First-principles data

compound & symmetry & method & calculated onset above band gap [eV] & onset of direct absorption at 10 per μm [eV] & direct absorption at 589 nm [per μm] & efficiency of an ideal solar cell 0.5 μm thick by direct absorption [%] \\
\hline
tetragonal ordered Mg$_{0.2}$Hg$_{0.8}$S & I$\bar{4}$m2, #119 & r2SCAN+rVV10 shifted to the HSE06 gap & 0.02 & 2.46 & 9.9 & 30.1 \\